Simulation summary

DFT-r2SCAN gives monoclinic Ni3Ge4 [C2/m] a DOS near E_F (about ±0.2 eV) of 0.383 states/eV per atom.